{"formula": "pristine Ru(0001) slab", "case": "gain peak (mostly the scissor of NH2 bonded to N and Ru) in the infrared difference spectrum (after less before, reacting groups only, field normal to the surface, 20 cm-1 line width) of the step N2H4 → NHNH2* + H* (N2H4 dissociates at a bond to H), lateral cell size 1.0 nm²", "xc": "r²SCAN+rVV10", "remark": "such values missed their lab check in r2SCAN+rVV10; the product may have lower forms", "vibrational frequency in the harmonic approximation [cm^-1]": 1594}
{"formula": "gaseous RhF2Cl⁻", "case": "doublet, anion of: chlorodifluororhodium", "xc": "ωB97X-D3(BJ)", "remark": "a ground state's spin is unsure", "mode 1 harmonic frequency (6 modes sorted low to high) [cm^-1]": 123, "mode 2 harmonic frequency (6 modes sorted low to high) [cm^-1]": 134, "mode 3 harmonic frequency (6 modes sorted low to high) [cm^-1]": 218, "mode 4 harmonic frequency (6 modes sorted low to high) [cm^-1]": 357, "mode 5 harmonic frequency (6 modes sorted low to high) [cm^-1]": 535, "mode 6 harmonic frequency (6 modes sorted low to high) [cm^-1]": 562}
{"formula": "sapphire (aluminum oxide)", "case": "complex of a hydrogen interstitial defect and substitutional nitrogen on the oxygen site (H_i–N_O), charge 0, C1 symmetry, local vibrational mode: the 3rd highest of 3, a bend or wag of H across its bond to N", "xc": "PBEsol at r²SCAN's lattice", "vibrational frequency in the harmonic approximation [cm^-1]": 951}
{"formula": "gaseous Li(OH)⁺", "case": "doublet, cation of: hydroxolithium", "xc": "ωB97X-D3(BJ)", "mode 1 harmonic frequency (3 modes sorted low to high) [cm^-1]": 208, "mode 2 harmonic frequency (3 modes sorted low to high) [cm^-1]": 478, "mode 3 harmonic frequency (3 modes sorted low to high) [cm^-1]": 3720}
{"formula": "gaseous TaI2", "case": "name: tantalum diiodide", "xc": "ωB97X-D3(BJ)", "remark": "a ground state's spin is unsure", "mode 1 harmonic frequency (4 modes sorted low to high) [cm^-1]": 12, "mode 2 harmonic frequency (4 modes sorted low to high) [cm^-1]": 14, "mode 3 harmonic frequency (4 modes sorted low to high) [cm^-1]": 176, "mode 4 harmonic frequency (4 modes sorted low to high) [cm^-1]": 249}
{"formula": "α-cristobalite SiO2(101) with a single-silanol density of 4.9 nm⁻²", "case": "band of the O-H stretch of OH bonded to Si (2 modes per cell) at the reacting site before the step Mo(CO)6 → Mo(CO)5* + CO, lateral cell size 1.6 nm²", "xc": "rev-vdW-DF2", "remark": "such values missed their lab check in r2SCAN+rVV10", "intensity-weighted band center in the harmonic approximation [cm^-1]": 3621}
{"formula": "AlN(10-10) slab with a single H adsorbed on every top-layer N and a single NH2 on every top-layer Al", "case": "band of the umbrella of CH3 bonded to N (3 modes per cell) at the reacting site after the step N-H* + Hf(NEtMe)4 → N-Hf(NEtMe)3* + HNEtMe, lateral cell size 0.9 nm²", "xc": "r²SCAN+rVV10", "remark": "noisy force constants; the product may have lower forms", "intensity-weighted band center in the harmonic approximation [cm^-1]": 1431}
{"formula": "beta-Ga2O3", "sg": "C2/m", "case": "C on O's site next to N on O's site, charge +3, at a 3-fold site of O, C1 symmetry, local vibrational mode: the 2nd highest of 2, mainly a stretch of O-C", "xc": "HSE06 at r²SCAN's lattice", "remark": "its lab check passed, but had no case like this; the structure may be metastable in r2SCAN", "vibrational frequency in the harmonic approximation [cm^-1]": 1113}
{"formula": "GaN(0001), with NH2 on three in four of the top Ga atoms and NH3 on the rest", "case": "band of the N-H stretch of hydrogen-bonded NH3 bonded to Ga (the 2nd highest in wavenumber of 3 such; 3 modes per cell), 1.0 nm² cell", "xc": "rev-vdW-DF2", "remark": "the slab has an unscreened polarization field", "intensity-weighted band center in the harmonic approximation [cm^-1]": 3022}
{"formula": "zincite (zinc(II) oxide)", "case": "complex of a hydrogen interstitial defect and substitutional magnesium on the zinc site (H_i–Mg_Zn), charge +1, Cs symmetry, local vibrational mode: the highest of 7 found about its light atoms, mainly a stretch of O-H", "xc": "PBEsol at r²SCAN's lattice", "vibrational frequency in the harmonic approximation [cm^-1]": 3534}
{"formula": "beta-silicon nitride", "case": "complex of a hydrogen interstitial defect and substitutional titanium on the silicon site (H_i–Ti_Si), charge -1, Cs symmetry, local vibrational mode: the highest of 8, mainly a stretch of Ti-H", "xc": "r2SCAN", "vibrational frequency in the harmonic approximation [cm^-1]": 1725, "harmonic vibrational frequency of the deuterated defect (H → D) [cm^-1]": 1259}
{"formula": "m-hafnia", "case": "complex of a nitrogen interstitial defect and substitutional titanium on the hafnium site (N_i–Ti_Hf), charge +3, C1 symmetry, local vibrational mode: the highest of 2", "xc": "PBEsol at r²SCAN's lattice", "remark": "its lab check passed, but had no case like this; the structure may be metastable in r2SCAN", "ω_harm (96-site cell) [cm^-1]": 975}
{"formula": "gaseous IrOI2⁻", "case": "triplet, anion of: diiodooxoiridium", "xc": "ωB97X-D3(BJ)", "mode 1 harmonic frequency (6 modes sorted low to high) [cm^-1]": 54, "mode 2 harmonic frequency (6 modes sorted low to high) [cm^-1]": 80, "mode 3 harmonic frequency (6 modes sorted low to high) [cm^-1]": 97, "mode 4 harmonic frequency (6 modes sorted low to high) [cm^-1]": 165, "mode 5 harmonic frequency (6 modes sorted low to high) [cm^-1]": 206, "mode 6 harmonic frequency (6 modes sorted low to high) [cm^-1]": 979}
{"formula": "gaseous CuCl2", "case": "name: copper dichloride", "xc": "ωB97X-D3(BJ)", "mode 1 harmonic frequency (4 modes sorted low to high) [cm^-1]": 43, "mode 2 harmonic frequency (4 modes sorted low to high) [cm^-1]": 116, "mode 3 harmonic frequency (4 modes sorted low to high) [cm^-1]": 359, "mode 4 harmonic frequency (4 modes sorted low to high) [cm^-1]": 507}
{"formula": "ordered Hf0.5Zr0.5O2", "sg": "Pc", "case": "complex of a hydrogen interstitial defect and substitutional titanium on the hafnium site (H_i–Ti_Hf), polar orthorhombic phase, Hf and Zr in alternate (001) planes, charge +1, C1 symmetry, local vibrational mode: the 2nd highest of 2, a bend or wag of H across its bond to O", "xc": "r2SCAN", "vibrational frequency in the harmonic approximation [cm^-1]": 927, "ω_harm (¹⁶O→¹⁸O, one O at 0.97 Å from defect H) [cm^-1]": 926}
{"formula": "clean Si0.75Ge0.25(001)-2×1", "case": "band of the Si-Ge stretch of GeH3 bonded to Si (mixed with the motion of the slab's own bonds; one mode per cell) at the reacting site after the step GeH4(g) → GeH3* + H* (at the two atoms of one dimer (bare Si and bare Si)), lateral cell size 2.4 nm²", "xc": "r²SCAN+rVV10", "remark": "the product may have lower forms", "vibrational frequency in the harmonic approximation [cm^-1]": 419}
{"formula": "4H-silicon carbide", "sg": "P6_3mc", "case": "boron interstitial defect (B_i), 4H polytype, charge +1, C3v symmetry, local vibrational mode: the 2nd highest of 2, mostly of atoms other than the defect's B, in a phonon gap", "xc": "HSE06 at r²SCAN's lattice", "remark": "its lab check passed, but had no case like this", "vibrational frequency in the harmonic approximation [cm^-1]": 665}
{"formula": "gaseous MoSCl⁻", "case": "quintet, anion of: chlorosulfidomolybdenum", "xc": "ωB97X-D3(BJ)", "mode 1 harmonic frequency (3 modes sorted low to high) [cm^-1]": 75, "mode 2 harmonic frequency (3 modes sorted low to high) [cm^-1]": 317, "mode 3 harmonic frequency (3 modes sorted low to high) [cm^-1]": 492}
{"formula": "2H-tungsten disulphide", "case": "hydrogen interstitial defect (H_i), 2H polytype, at the measured lattice, charge 0, Cs symmetry, local vibrational mode: the 4th highest of 4, mostly of atoms other than the defect's H, in a phonon gap", "xc": "r2SCAN", "remark": "its lab check passed, but had no case like this", "vibrational frequency in the harmonic approximation [cm^-1]": 240, "harmonic vibrational frequency of the deuterated defect (H → D) [cm^-1]": 233, "harmonic frequency with ³⁴S substituted for ³²S at a site 1.43 Å from the defect's H [cm^-1]": 234}
{"formula": "monoclinic zirconium dioxide", "case": "complex of a hydrogen interstitial defect and substitutional calcium on the zirconium site (H_i–Ca_Zr), charge -1, C1 symmetry, local vibrational mode: the 2nd highest of 2, a bend or wag of H across its bond to O", "xc": "PBEsol at r²SCAN's lattice", "vibrational frequency in the harmonic approximation [cm^-1]": 1220}
{"formula": "otherwise H-passivated (110) surface of Ge", "case": "band of the Ge-Si stretch of SiH2 bonded to C and Ge (one mode per cell) at the reacting site after the step SiH3CH3(g) → SiH2CH3* + H* (at two bonded surface atoms (bare Ge and bare Ge)), lateral cell size 1.4 nm²", "xc": "r²SCAN+rVV10", "remark": "the product may have lower forms", "vibrational frequency in the harmonic approximation [cm^-1]": 338, "harmonic frequency of the deuterated isotopologue (D replacing H) [cm^-1]": 324}
{"formula": "diamond cubic silicon", "case": "substitutional nitrogen dopant (N_Si), charge -1, C3v symmetry, local vibrational mode: the only one, 2-fold degenerate", "xc": "RPBE at r²SCAN's lattice", "harmonic wavenumber for a supercell of 64 lattice sites with single-k-point sampling [cm^-1]": 664}
{"formula": "gaseous TeO2Cl⁺", "case": "singlet, rearranged, cation of: chlorodioxotellurium", "xc": "ωB97X-D3(BJ)", "mode 1 harmonic frequency (6 modes sorted low to high) [cm^-1]": 101, "mode 2 harmonic frequency (6 modes sorted low to high) [cm^-1]": 129, "mode 3 harmonic frequency (6 modes sorted low to high) [cm^-1]": 251, "mode 4 harmonic frequency (6 modes sorted low to high) [cm^-1]": 629, "mode 5 harmonic frequency (6 modes sorted low to high) [cm^-1]": 846, "mode 6 harmonic frequency (6 modes sorted low to high) [cm^-1]": 1015}
{"formula": "gaseous CoO2", "case": "name: cobalt dioxide", "xc": "ωB97X-D3(BJ)", "remark": "a ground state's spin is unsure", "mode 1 harmonic frequency (4 modes sorted low to high) [cm^-1]": 95, "mode 2 harmonic frequency (4 modes sorted low to high) [cm^-1]": 118, "mode 3 harmonic frequency (4 modes sorted low to high) [cm^-1]": 611, "mode 4 harmonic frequency (4 modes sorted low to high) [cm^-1]": 809}